| compound | system | method | remark | ⁶⁷Zn C_Q [MHz] |
|---|---|---|---|---|
| low-density non-crystalline InGaZnO₄ (mass density 4.75 g/cm³) | Zn atom (bonded to 4 O; 3.51 Å from the defect) at an O vacancy holding one H (charge +1; as H on metal; the missing O was bonded to 1 In and 2 Ga; nearest metals In at 2.0 Å, Ga at 2.7 Å, Ga at 2.9 Å, Zn at 3.2 Å and Zn at 3.3 Å) | HSE06 on r²SCAN geometries | such values missed their lab check; a learned potential made the glass; includes a lasting rearrangement of the glass | 46.5 |
| amorphous In-Ga-Zn oxide (In:Ga:Zn = 1:3:6) | Zn atom (bonded to 4 O at 1.89 to 2.01 Å), defect-free, quenched sample 4 | HSE06 on r²SCAN geometries | such values missed their lab check; a learned potential made the glass | -19.5 |